{"formula": "HfBF", "sg": "#164", "case": "wavelength: 633, thickness: 10", "xc": "PBEsol, from the optical spectrum", "Drude plasma frequency [eV]": 3.85}
{"formula": "SnPdNb", "sg": "#216", "case": "wavelength: 633, thickness: 10", "xc": "PBEsol, from the optical spectrum", "Drude plasma frequency [eV]": 3.33}